First-principles data

Zr2InS3 (P-3m1), at 1 GPa by PBE+SOC => density of states within about 0.2 eV of the Fermi level 0.470 states/eV per atom
CaSeO4 (F-43m) by DFT-PBE => calculated smallest direct gap 2.643 eV
W2SiGe3 (Amm2) by DFT-PBE => volume 15.0 Å³/atom
Sc6SnB2Sb (No. 123) by PET-OMAD-S (machine-learned potential) => volume 19.4 Å³/atom
LiO4I (No. 88) by DFT-PBE => static dielectric constant 5.6
Ag4PdNiSn2 (No. 115), [001]–[110] shear strain: +1.5% by DFT-PBE => energy relative to the unstrained cell 0.570 meV/atom, shear stress 0.675 GPa
LiSbTa2N4 (No. 119) by PET-MAD-S 1.6 (machine-learned potential) => elastic constant C44 49.91 GPa, Poisson's ratio (Hill average) 0.302, longitudinal speed of sound in a polycrystal 5.654 km/s, transverse speed of sound in a polycrystal 3.011 km/s, elastic Debye temperature 451.7 K
K2TeO3 (No. 147) by LAK => calculated smallest direct gap 4.142 eV
CdSnO3 (No. 8), -1% (100) biaxial strain by DFT-PBE => volume 13.1 Å³/atom
Al2GaP2As (No. 156) by DFT-PBE => calculated band gap 1.24 eV
HfZrSn2Se8, 2D form by DFT (LDA) => calculated band gap 0.55 eV
HfSSe (P3m1) by PBE+D3(BJ) => static dielectric constant 35.4; vs expt.: HfSSe (CdI2 type, P-3m1): static permittivity 37 (in the basal plane, 298 K, infrared reflectance)
TaCrH (No. 38) by MACE-MPA-0 (machine-learned potential) => bulk modulus 201 GPa
Nb5Al2C3 (No. 166) by SevenNet-l3i5 (machine-learned potential) => shear modulus (Hill average) 78.90 GPa, Young's modulus (Hill average) 207.2 GPa, elastic constant C11 290.1 GPa, elastic constant C12 128.6 GPa, elastic constant C13 135.9 GPa, elastic constant C33 277.5 GPa
HfMoTi (Pnma), at 10 GPa by DFT-PBE => density of states within about 0.4 eV of the Fermi level 0.994 states/eV per atom
ScBiO3 (No. 9), -3.6% (100) biaxial strain by HSE03 => calculated smallest direct gap 3.476 eV